Computed values

HSE predicts that wolframite-type zinc molybdenum oxide has a calculated band gap of 3.55 eV. Experimentally, it has a band gap of 3.22 eV (wolframite). r²SCAN gives praseodymium silicide (Pr2Si) (Pnma, No. 62) (remark: 4f levels left out) a calculated band gap of 0.00 eV. HSE gives MgAl6O10 (Cm) a calculated band gap of 5.53 eV. r²SCAN gives silver hafnium nitride (AgHf4N3) (R-3m, No. 166) a calculated band gap of 0.00 eV.